r2SCAN run on SiO2(amorphous)/HfO2(largely crystalline) with a layer of 75% Te–25% Ga mixed oxide (remark: a learned potential made the glass) finished: threshold shift = -0.640 V, added thickness = 3.241 Å, energy per cation from its crystalline oxide = -0.128 eV
r²SCAN+rVV10 run on Fm-3m MgS(100) on Fm-3m ZrO2(111) finished: work of separation = 0.59 J/m², shortest distance across = 2.03 Å, interface dipole = -0.09 eV